DFT results

With B2GP-PLYP-D3(BJ)//ωB97X-D3(BJ), we obtain for the gas-phase dissociative ionization e⁻ + CoCl2(NMe3) → CoCl(NMe3)⁺ + Cl + 2 e⁻ (remark: not checked against measurements) a thermochemical threshold energy at 0 K of 10.65 eV.

With r2SCAN-D4//ωB97X-D3(BJ), we obtain for the gas-phase dissociative electron attachment e⁻ + Ta(SiMe3)F4 → Ta(SiMe3)F3 + F⁻ (remark: not checked against measurements) a thermochemical threshold energy at 0 K of 2.92 eV.

With r2SCAN-D4//ωB97X-D3(BJ), we obtain for the gas-phase dissociative ionization e⁻ + PtCp(OH) → PtCp + OH⁺ + 2 e⁻ (remark: not checked against measurements) a thermochemical threshold energy at 0 K of 16.78 eV.

Calculations on the gas-phase dissociative ionization e⁻ + PCl2(OEt) → PCl2⁺ + OEt + 2 e⁻ with ωB97M-V//ωB97X-D3(BJ) (remark: not checked against measurements; a structure keeps a stray imaginary mode) yield a thermochemical threshold energy at 0 K of 12.24 eV.

Calculations on the gas-phase dissociative ionization e⁻ + Hf(NEtMe)4 → Hf(NEtMe)3 + NEtMe⁺ (rearranged) + 2 e⁻ with r2SCAN-D4//ωB97X-D3(BJ) (remark: not checked against measurements) yield a thermochemical threshold energy at 0 K of 9.18 eV.

With ωB97M-V//ωB97X-D3(BJ), we obtain for the gas-phase ion-pair formation e⁻ + Rh(C5Me5)(cod) → Rh(cod)⁺ + C5Me5⁻ + e⁻ (cod: 1,5-cyclooctadiene) (remark: not checked against measurements) a thermochemical threshold energy at 0 K of 8.64 eV.

Calculations on the gas-phase dissociative electron attachment e⁻ + SnHMe → SnH⁻ + CH3 with B2GP-PLYP-D3(BJ)//ωB97X-D3(BJ) (remark: not checked against measurements) yield a thermochemical threshold energy at 0 K of 1.18 eV.

Calculations on the gas-phase dissociative electron attachment e⁻ + AlCl3(OH2) → AlCl3⁻ + H2O with ωB97M-V//ωB97X-D3(BJ) (remark: not checked against measurements) yield a thermochemical threshold energy at 0 K of -0.12 eV.